DFT results

According to r2SCAN+U, Li2Mn3TiO8 [C2/m] has a compression modulus of 128 GPa.